Simulation summary

| crystal | space group | system | method | remark | result |
|---|---|---|---|---|---|
| tetragonal Li4ZrTiSi2O10 | P4mm | under biaxial strain of -2.4% in the (001) plane | RPBE | - | harmonic average of the effective mass of holes over crystal directions 1.701 m0 |
| hexagonal lanthanum oxide | - | under biaxial strain of -2% in the (0001) plane | PBE+D3(BJ) | doubtful | harmonic average of the effective mass of holes over crystal directions 1.357 m0 |
| Ca2SO | P4/mmm | - | GGA-PBE | - | harmonic average of the effective mass of holes over crystal directions 0.764 m0 |
| ZnGeO2 | Cmc21 | - | mBJ | - | harmonic average of the effective mass of holes over crystal directions 0.876 m0 |
| hexagonal BaHfSi3O9 | P-6c2 | - | BLYP | - | harmonic average of the effective mass of holes over crystal directions 2.857 m0 |
| Li2BiNbO6 | R-3 | - | PBE+U | - | harmonic average of the effective mass of holes over crystal directions 2.451 m0 |
| rhombohedral LaScAl2O6 | R32 | - | r²SCAN | - | harmonic average of the effective mass of holes over crystal directions 1.019 m0 |
| xanthoconite (silver thioarsenite) | - | -3% uniaxial deformation along [001], cell otherwise fixed | DFT-LDA | - | harmonic average of the effective mass of holes over crystal directions 0.799 m0 |
| tetragonal PbSnZr2O6 | P4/mmm | - | optB88-vdW | doubtful | harmonic average of the effective mass of holes over crystal directions 0.451 m0 |
| WMoS4 | Pm | -1% biaxial strain in the (001) plane | PBE+D3(BJ) | - | harmonic average of the effective mass of holes over crystal directions 0.717 m0; E(ε) − E(0) 3.389 meV/atom; average in-plane stress (tensile positive) -3.024 GPa |
| rhombohedral Zn2GaAl3O8 | R-3m | - | GGA-PBE | doubtful | harmonic average of the effective mass of holes over crystal directions 1.348 m0 |
| orthorhombic Al4P2AsSb | Pmm2 | P = 3 GPa | PBE+D3 | - | harmonic average of the effective mass of holes over crystal directions 0.356 m0 |
| Cd5Pb3Te8 | Cm | on the lattice of Cd5Hg3Te8 | GGA-PBE | - | harmonic average of the effective mass of holes over crystal directions 0.470 m0 |
| Ba2MgCl6 | P-3m1 | - | GGA-PBE | - | harmonic average of the effective mass of holes over crystal directions 4.071 m0 |
| ScIn3O6 | R32 | R32 order with 50% unlike pairs | WC | doubtful | harmonic average of the effective mass of holes over crystal directions 1.929 m0 |
| rock salt magnesium sulfide | - | - | GGA-PBEsol | - | harmonic average of the effective mass of holes over crystal directions 0.484 m0; Voigt–Reuss–Hill shear modulus 55.20 GPa; Hill-averaged Young's modulus 134.3 GPa; single-crystal elastic constant C11 154.4 GPa; single-crystal elastic constant C12 41.43 GPa |